DFT results

hexagonal AlTi (space group P63/mmc)
functional: MACE-MPA-0 (machine-learned potential)
incompressibility: 117 GPa
measured: AlTi (γ, P4/mmm): bulk modulus 111 GPa